Computed values

Compound; Space group; measured; Method; Calculated band gap [eV]
GdLiPtSn; F-43m; -; HSE; 0.97
β-N4Si3; -; N4Si3 (amorphous): band gap = 5.0 eV (approximate value); HSE; 5.77